First-principles data

## Fe₂Rh₅Si [Pbam, no. 55]
r2SCAN, with independent particles results
extinction coefficient κ of the film at a wavelength of 365 nm: 3.44
n_film(365 nm): 2.37

## ScNi [Pm-3m, no. 221]
r2SCAN, with independent particles results
extinction coefficient κ of the film at a wavelength of 365 nm: 2.24
n_film(365 nm): 2.84

## CuMnO2 [C2/m]
r2SCAN+U with the gap of HSE06, with independent particles results
extinction coefficient κ of the film at a wavelength of 365 nm: 0.58
n_film(365 nm): 2.61

## Gd₂OSe₂ [Pnma, no. 62]
r2SCAN with the gap of HSE06, with independent particles results
extinction coefficient κ of the film at a wavelength of 365 nm: 0.37
n_film(365 nm): 3.10